Calculated properties

UGaCl5 [C2/c, #15] was studied in r2SCAN+U, where its net moment equals 0.29 μB per atom.
PbVF6 [P-1] was studied in r2SCAN+U, where its net moment equals 0.12 μB per atom.